Calculated properties

HSE06 hybrid DFT predicts that Pd incorporated on the Ga sublattice in wurtzite GaN [No. 186] (charge +1, spin 1, about C3v symmetry, nucleus: N with 3 Ga at 1.94 to 1.98 Å and 1 Pd at 2.06 Å, 2.06 Å from the atom with the most spin, mean of 3 alike) has an isotropic ¹⁴N hyperfine coupling a of 14.2 MHz, an axial ¹⁴N hyperfine coupling b (A∥ = a + 2b) of 7.17 MHz, a quadrupole coupling eQVzz/h of ¹⁴N of 1.95 MHz, a field-gradient asymmetry η of 0.16, a net spin on the atom (in its Voronoi cell) of 0.337 electrons and a net s spin on the atom (in its PAW sphere) of 0.014 electrons.